Calculated properties

Mg8SSe7 in P3m1, -4.5% biaxial strain in the (0001) plane, other dimensions held by revPBE0 => calculated band gap 4.78 eV
monoclinic Hf4Se2TeS5 in Cm by optB88-vdW => formation energy -1.64 eV per atom